Computed values

elementary step HCHO* → HCO* + H* over Ru(0001) in the presence of 1.3 adsorbed PhEt molecules per nm², 1.59 nm² cell, PhEt: ethylbenzene by harmonic transition-state theory on rev-vdW-DF2 (remark: this method missed its lab check on clean surfaces' barriers; any barrier to entering the layer is left out) → base-10 logarithm of the reaction probability per incident gas molecule at 300 °C, if not blocked by the layer 0.0
reaction Mo(CH2CHCH2)Cp(CO)2* → Mo(CH2CHCH2)Cp(CO)* + CO* on Mo(321) precovered with 1.8 CH2CHCH2 per nm², cell cross-section 1.67 nm^2 by harmonic transition-state theory on r²SCAN+rVV10//rev-vdW-DF2 (remark: the same calculation in rev-vdW-DF2 missed its lab check on clean surfaces' barriers; the layer rearranges into a higher form than its reference, and a lower one may exist; the search may have missed a lower arrangement of the layer; may be too fast, as any rise to the separated fragments isn't counted) → base-10 logarithm of the reaction probability per incident gas molecule at 300 °C, if not blocked by the layer 0.0
reaction Rh(MeCp)(chd)* → Rh(MeCp)* + chd* on Rh(100), chd: 1,3-cyclohexadiene by harmonic transition-state theory on r²SCAN+rVV10//rev-vdW-DF2 (remark: the same calculation in rev-vdW-DF2 missed its lab check on barriers; the path may rise further; only an estimate, as no saddle converged) → log10 of the reactive uptake coefficient per gas-surface collision at T = 300 °C 0.0
elementary step Ir(CH2CHCH2)(CO)3* → Ir(CO)3* + CH2CHCH2* over Ir(211) in the presence of 7.7 preadsorbed NH species per nm², cell cross-section 1.82 nm^2 by harmonic transition-state theory on r²SCAN+rVV10//rev-vdW-DF2 (remark: the same calculation in rev-vdW-DF2 missed its lab check on clean surfaces' barriers; the barrier may be far too high, as the path may not begin at the reactant's lowest pose; may be too fast, as any rise to the separated fragments isn't counted) → base-10 logarithm of the reaction probability per incident gas molecule at 300 °C, if not blocked by the layer 0.0